Crystal  System  Method  Remark  Stable charge state at the VBM of 4H-SiC [e]  q at EF = E_CBM (4H-SiC) [e]
substitutional boron on the carbon site in the vicinity of the polar-face 4H-SiC/SiO2 interface  1.3 Å into the 4H-SiC from interface 1, the Si face, (0001), of 4H-SiC against SiO2, at a site bonded to 4 Si  r2SCAN meta-GGA  one site in one model; shallow levels aren't counted  0.00  -1